Calculated properties

Formula, Case, Method, Remark, W-F distance at the transition state (a bond that the reaction forms) [Å], "W-F distance at the transition state (a bond that the reaction breaks, shortest of 3) [Å]", "W-F distance at the transition state (a bond that the reaction breaks, longest of 3) [Å]", Lower bound on the transition state's imaginary frequency [cm-1]
W(110) with 8.0 F per nm² on its terrace, "etch step *WO2F + *F → WO2F2(g) (the W is an adatom, and takes F from the terrace), 1.13 nm² cell", r²SCAN+rVV10, the saddle may be that of another motion, 3.21, 1.95, 3.59, 108